Simulation summary

HfBe$_2$F$_8$ (#126) was studied in r2SCAN meta-GGA, where its elastic shear modulus equals 41 GPa and its E-modulus equals 99 GPa.
Within r2SCAN+rVV10, Im$\bar{3}$m Fe(100)/P4$_2$/mnm MgSb$_2$O$_6$(001) (remark: this method failed a lab check: work of separation) is found to have a W$_{sep}$ of 3.33 J m⁻².
Fm$\bar{3}$m CaO(100)/R$\bar{3}$c Ba$_3$W$_2$O$_9$(11$\bar{2}$0) was studied in r2SCAN+rVV10 with HSE06 band edges, where its barrier height for holes going from CaO to Ba$_3$W$_2$O$_9$ equals 0.985 eV and its barrier height for electrons going from Ba$_3$W$_2$O$_9$ to CaO equals 1.37 eV.
Within r2SCAN+rVV10, ordered Hg$_{0.5}$Cd$_{0.5}$S (#122) is found to have an elastic shear modulus of 15 GPa and an E-modulus of 41 GPa.
P63/mmc K3Sb(0001) on R-3m RbTmO2(0001) was studied in r2SCAN+rVV10 with HSE06 band edges (remark: 4f levels left out), where its barrier height for holes going from K$_3$Sb to RbTmO$_2$ equals 2.74 eV and its barrier height for electrons going from RbTmO$_2$ to K$_3$Sb equals -1.51 eV.
Within r2SCAN+rVV10, P6$_3$/mmc Ti(10$\bar{1}$0)/Pnma SrSnO$_3$(010) (remark: this method failed a lab check: work of separation) is found to have a W$_{sep}$ of 5.14 J m⁻².
R$\bar{3}$c LaCuO$_3$(01$\bar{1}$2)/Fm$\bar{3}$m ThP(100) was studied in r2SCAN+rVV10, where its W$_{sep}$ equals 5.05 J m⁻², its shortest nearest-neighbor distance across the interface equals 2.13 Å and its ΔΦ (LaCuO$_3$ relative to ThP) equals 3.58 eV.
AlSbO$_4$ (#109) was studied in HSE06 hybrid DFT, where its computed minimum direct band gap equals 3.46 eV.